First-principles data

vdW-DF-cx run on tetragonal LaMo2Si2C (space group P4/mmm, No. 123) (remark: doubtful: it includes the strain energy of another functional's geometry) finished: formation energy = -0.53 eV/atom
GGA-PBEsol run on TiMnAu4Zn2 (space group P4/mmm) finished: formation energy = -0.23 eV/atom
HSE06 run on cubic K2UBr6 (space group Fm-3m, No. 225) finished: formation energy = -1.77 eV/atom
r²SCAN run on monoclinic Li4Hf2Se5S (space group Pm, No. 6) (remark: doubtful: it includes the strain energy of another functional's geometry) finished: formation energy = -1.56 eV/atom